Computed values

Crystal  Space group  Theory  Result
tetragonal HfCrPtO6  P4_2nm  r2SCAN  magnitude of the Hf quadrupole coupling constant 1119 MHz; Hf NQR frequency ν_NQR (highest line) 233 MHz
Bi2CoO6  P321  r²SCAN+U  O 2p PDOS per atom integrated over occupied states 4.9; mean energy of the filled oxygen 2p states measured from the Fermi level -3.56 eV